the gas-phase addition of BCl<sub>3</sub> to WOF<sub>4</sub> to form W(BCl<sub>2</sub>O)ClF<sub>4</sub> was studied in ωB97X-D3(BJ), where its distance in the product between the formerly bonded B and Cl atoms equals 3.80 Å, its MBO of the broken B–Cl bond in the product equals 0.00, its interatomic distance R(W-Cl) of the newly created bond in the product equals 2.27 Å, its W–Cl Mayer bond order in the product (new bond) equals 1.19, its interatomic distance R(B-O) of the newly created bond in the product equals 1.36 Å and its B–O Mayer bond order in the product (new bond) equals 1.12.
the protonolysis reaction BCl<sub>3</sub>(g) + PH<sub>3</sub>(g) → BCl<sub>2</sub>PH<sub>2</sub>(g) + HCl(g) was studied in ωB97X-D3(BJ), where its B–Cl bond distance (reacting bond, first reactant) equals 1.74 Å, its Mayer bond index for the B-Cl bond that reacts in the first reactant equals 1.33, its Hirshfeld charge of B in the first reactant equals 0.16 e, its H–P interatomic distance for the bond undergoing reaction in the second reactant equals 1.42 Å and its Mayer bond order of the second reactant's reacting hydrogen–phosphorus bond equals 0.98.